Simulation summary

Q: What does BEEF-vdW give for ordered Mg₀.₇₅Cd₀.₂₅O [P6̄m2, no. 187]?
A: The Debye temperature (elastic) is 460.7 K.

Q: What does PET-OMat-S (machine-learned potential) give for Cu₂HgSnSe₂Te₂ [Fmm2, no. 42]?
A: The Debye temperature (elastic) is 187.8 K.

Q: What does PET-MAD-S 1.6 (machine-learned potential) give for Si4GeSn3 [P2]?
A: The Debye temperature (elastic) is 316.8 K.

Q: What does N12 give for NaTlS [P3m1, no. 156]?
A: The Debye temperature (elastic) is 124.6 K.